Compound  Space group  Case  Functional  net magnetic moment μ [μB/atom]
cubic Ga4Mn  Im-3m  -1.2% isotropic strain within the (001) plane  DFT (PBE)  0.00